* tetragonal YMn2Co2 (space group I4/mmm), +1% equibiaxial strain in (110): vdW-DF2 (remark: doubtful) magnetization M 0.00 Bohr magnetons per atom
* tetragonal Sr2Ag2CoO2Se2 (space group I4/mmm): DFT (PBEsol) magnetization M 0.26 Bohr magnetons per atom
* trigonal MgMnTeO6 (space group P312), under an applied pressure of 2 GPa: hybrid DFT (HSE06) (remark: not the ground state) magnetization M 0.33 Bohr magnetons per atom
* Y2Ni3MnGe4 (space group P-4m2), -2.4% biaxial strain in the (001) plane: v2-sregTM magnetization M 0.30 Bohr magnetons per atom
* trigonal Pt3RhCo6 (space group P3m1): DFT (r2SCAN) magnetization M 1.31 Bohr magnetons per atom
* CoNi12Cu3 (space group P4/mmm): DFT (PBEsol) magnetization M 0.51 Bohr magnetons per atom
* tetragonal Mn3B2 (space group P4/mbm), under an applied pressure of 6 GPa: DFT (r2SCAN) magnetization M 1.05 Bohr magnetons per atom
* rhombohedral SrCaLa2CoTe2O12 (space group R3): r²SCAN50 magnetization M 0.16 Bohr magnetons per atom
* orthorhombic WIrCo2 (space group Cmcm), +1.6% equibiaxial strain in (010): r²SCAN-L magnetization M 0.30 Bohr magnetons per atom
* orthorhombic FePtPdNi (space group Pmm2), -3.6% (100) biaxial strain, out-of-plane dimension fixed: DFT (PBEsol) magnetization M 1.13 Bohr magnetons per atom
* rhombohedral GdCuAl4Ge2 (space group R-3m): DFT (r2SCAN) magnetization M 0.89 Bohr magnetons per atom
* orthorhombic Sr2CuCrO3S (space group Pmmn), ↑↑↓↓ spin order: TASK magnetization M 0.00 Bohr magnetons per atom
* cubic Mn6FeGaN2 (space group Fm-3m): DFT (r2SCAN) magnetization M 2.26 Bohr magnetons per atom
* Tl2RuCl2Br4 (space group C2/m), -2.25% biaxial strain in the (010) plane: DFT (r2SCAN) magnetization M 0.22 Bohr magnetons per atom
* hexagonal LaFe2Ga (space group P63/mmc): DFT (r2SCAN) (remark: doubtful: two programs disagree under PBEsol) magnetization M 1.10 Bohr magnetons per atom
* cubic ScIrCoGe (space group F-43m), under an applied pressure of 20 GPa: DFT (PBEsol) magnetization M 0.25 Bohr magnetons per atom